First-principles data

crystal  symmetry  system  theory  remark  result
Cs2Se  Pnma  neutral Cs vacancy (3-fold site), 24-atom cell  DFT-r2SCAN  -  M_tot per cell 0.998 Bohr magnetons; largest on-site spin moment 0.081 Bohr magnetons
InAl₃Ga₂N₆  Cm, no. 8  Eu at the In position (Eu_In), site fraction 1/4  DFT-r2SCAN  -  M_tot per cell 6 Bohr magnetons; largest on-site spin moment 5.902 Bohr magnetons
rhodochrosite (manganese(II) carbonate)  -  neutral C vacancy (V_C), 40 atoms/cell  DFT-PBE  -  M_tot per cell 2 Bohr magnetons; largest on-site spin moment 4.394 Bohr magnetons
ordered ZnS₀.₅Se₀.₅  P4̄m2, no. 115  neutral Zn on the S site (Zn_S), 32 atoms/cell  revTPSS  doubtful  M_tot per cell 1.997 Bohr magnetons
Cd₃S₂Se  P3m1, no. 156  neutral native Cd interstitial (Cdᵢ), 24 atoms/cell  DFT-PBEsol  doubtful  M_tot per cell 0.014 Bohr magnetons
barium calcium tungsten oxide  I4/m, no. 87  neutral Ba vacancy (V_Ba), 40 atoms/cell  DFT-PBE  -  M_tot per cell 2.002 Bohr magnetons; largest on-site spin moment 0.117 Bohr magnetons
SiC  R3m  neutral C vacancy, under -1% of biaxial strain in the (111) plane, 54-atom cell  DFT (LDA)  doubtful: the moment doesn't fit the electron count, so bands are partly filled on this k-mesh  M_tot per cell 1.774 Bohr magnetons; largest on-site spin moment 0.285 Bohr magnetons
scandium(III) chloride  R3̄, no. 148  Zr at the Sc position (Zr_Sc), dopant: Zr, 12.5%  r2SCAN+D3(BJ)  -  M_tot per cell 0.998 Bohr magnetons; largest on-site spin moment 0.581 Bohr magnetons
ordered Ti₀.₅Zr₀.₅S₂  P3m1, no. 156  neutral Ti vacancy (V_Ti), 24 atoms/cell  PBE+D3(BJ)  doubtful: the moment doesn't fit the electron count, so bands are partly filled on this k-mesh  M_tot per cell 0.556 Bohr magnetons; largest on-site spin moment 0.072 Bohr magnetons
tantalum(V) oxide  Cmmm, no. 65  N at the O position (N_O) (site 3 of 3), dopant: N, 20%  DFT-PBE  -  M_tot per cell 1 Bohr magnetons; largest on-site spin moment 0.768 Bohr magnetons
lithium iodate  P3, no. 143  neutral interstitial F atom (Fᵢ), 30 atoms/cell  DFT (LDA)  doubtful: the moment doesn't fit the electron count, so bands are partly filled on this k-mesh  M_tot per cell 0.643 Bohr magnetons; largest on-site spin moment 0.066 Bohr magnetons
ordered WS₁.₅Se₀.₅  P3m1, no. 156  neutral W on the Se site (W_Se), 24 atoms/cell  DFT (LDA)  doubtful: the moment doesn't fit the electron count, so bands are partly filled on this k-mesh  M_tot per cell 1.745 Bohr magnetons; largest on-site spin moment 1.240 Bohr magnetons